* rhombohedral Al3Ga2InSb6 (space group R3, No. 146): DFT-r2SCAN m_e* 0.07 mₑ
* SiGe3S4Se4 (space group P1): r²SCAN+D3(BJ) m_e* 0.93 mₑ
* tetragonal Li6S2Se (space group I4/mmm, No. 139): vdW-DF (remark: doubtful) m_e* 0.37 mₑ
* rhombohedral S2Zr (space group R-3m, No. 166), free-standing 2D crystal, 2 layers: vdW-DF3-opt1 m_e* 0.45 mₑ
* MgZn2HgSeTe3 (space group Pm): DFT-HSE06 m_e* 0.12 mₑ
* Ca2ScBiO6 (space group P21/c): DFT-PBEsol m_e* 0.73 mₑ
* orthorhombic Br2LuS2Sc (space group Pmm2, No. 25), free-standing 2D crystal, 1 layer: rVV10 (remark: doubtful) m_e* 1.06 mₑ
* monoclinic ordered InSe0.75S0.25 (space group Pm, No. 6), free-standing 2D crystal, 1 layer: rVV10 m_e* 0.19 mₑ
* Al2BP2As (space group P3m1): PBEsol+D3(BJ) m_e* 0.34 mₑ
* delafossite AgInO2 (space group R-3m): OFR2 m_e* 0.29 mₑ
* Lu2SnTe (space group I-42d): DFT-PBEsol (remark: doubtful: the gap is so narrow that the bands may be inverted) m_e* 1.24 mₑ
* NaLiO2 (space group Cmcm): DFT-PBEsol m_e* 1.07 mₑ
* tetragonal GeSi4Sn (space group I-4m2, No. 119): optPBE-vdW m_e* 0.29 mₑ
* orthorhombic AgI3Pb (space group Cmc21, No. 36): rev-vdW-DF2 m_e* 0.47 mₑ
* orthorhombic CdMgSe2TeZn (space group Cmc21, No. 36): DFT-PBEsol m_e* 0.11 mₑ
* tetragonal HgNa2Se4Sn (space group I-4, No. 82): DFT (LDA) m_e* 0.18 mₑ
* monoclinic Mo2S6Sr (space group C2/m, No. 12): DFT-PBEsol m_e* 0.33 mₑ
* Lu2Cu2SrPbSe6 (space group Amm2): HISS m_e* 0.57 mₑ
* Zn3SeTe2 (space group Cc): DFT-r2SCAN m_e* 0.11 mₑ
* MgGa2Se2Te2 (space group C2): MS2 (remark: doubtful) m_e* 0.21 mₑ
* trigonal Cl6CsLiTe (space group P312, No. 149): r²SCAN+D3(BJ)-ATM+SOC m_e* 2.41 mₑ
* monoclinic Br2Cl3InK4 (space group C2/m, No. 12): SCAN+rVV10 (remark: doubtful) m_e* 0.69 mₑ
* rhombohedral CdGeO3 (space group R-3c, No. 167): DFT (LDA) m_e* 0.18 mₑ
* monoclinic AsCsZn (space group C2/m, No. 12): TM (remark: doubtful) m_e* 0.22 mₑ